Simulation summary

ordered Hf1.5Zr0.5C (R-3m, #166) by r2SCAN => bulk modulus B 137 GPa
Pt3Pd2 (I4/mmm, #139) by r2SCAN => bulk modulus B 231 GPa
Pd20Te7 (R-3) by r2SCAN+rVV10 => bulk modulus B 135 GPa
Co17Zr2 (R-3m, #166) by r2SCAN => bulk modulus B 190 GPa
OsAg24P7Te32 (P1, #1) by r2SCAN+rVV10 => bulk modulus B 36 GPa
Sn4Mg4La3 (Immm, #71) by r2SCAN => bulk modulus B 52 GPa
VTi7N8 (Fm-3m, #225) by PBEsol => bulk modulus B 307 GPa
WTaTlO6 (Ima2, #46) by r2SCAN+rVV10 => bulk modulus B 101 GPa
Rh4Ba3Ge16 (I4/mmm, #139) by r2SCAN+rVV10 => bulk modulus B 90 GPa
Co2Fe2Ge (R-3m, #166) by r2SCAN => bulk modulus B 184 GPa
Zr3O (R-3c, #167) by r2SCAN => bulk modulus B 139 GPa
mercury(I) tungstate (C2/c, #15) by r2SCAN => bulk modulus B 65 GPa
AlY3C (Pm-3m, #221) by r2SCAN+rVV10 => bulk modulus B 85 GPa
Al12Sc11TlN24 (Pm, #6) by r2SCAN => bulk modulus B 168 GPa
ordered Mg0.5Cd0.5Ag (Fm-3m, #225) by r2SCAN => bulk modulus B 81 GPa
Cu3Li (I4/mmm, #139) by r2SCAN => bulk modulus B 108 GPa
C4H4O3N2 (P2_12_12_1, #19) by r2SCAN+rVV10 => bulk modulus B 15 GPa
AuCd11Hg12O24 (C2/m, #12) by r2SCAN => bulk modulus B 56 GPa
W2AgYO8 (C2/m, #12) by r2SCAN+rVV10 => bulk modulus B 121 GPa
AuPd3Mg2 (P2_1/m, #11) by r2SCAN+rVV10 => bulk modulus B 132 GPa
CoFe5Ge6 (P2/m, #10) by r2SCAN => bulk modulus B 123 GPa
MoY6O12 (R-3, #148) by r2SCAN => bulk modulus B 155 GPa
Ca2Pt7AlP3 (I-4m2) by r2SCAN => bulk modulus B 167 GPa
Ti3Zr12PtPb16O48 (P1, #1) by r2SCAN => bulk modulus B 86 GPa
Ir3Se8 (R-3, #148) by r2SCAN+rVV10 => bulk modulus B 100 GPa
Ba4GeAs4 (P-43n, #218) by r2SCAN => bulk modulus B 39 GPa
μ-Co7Nb6 (R-3m, #166) by r2SCAN => bulk modulus B 200 GPa
silver pyrotungstate (P-1, #2) by r2SCAN => bulk modulus B 66 GPa
NiHfBr6 (P-31c) by r2SCAN+rVV10 => bulk modulus B 18 GPa
RhNaSe2 (P-3m1, #164) by r2SCAN+rVV10 => bulk modulus B 65 GPa
sodalite-type C4A3 by r2SCAN+rVV10 => bulk modulus B 103 GPa
SnBeAg2S4 (I-4, #82) by r2SCAN+rVV10 => bulk modulus B 69 GPa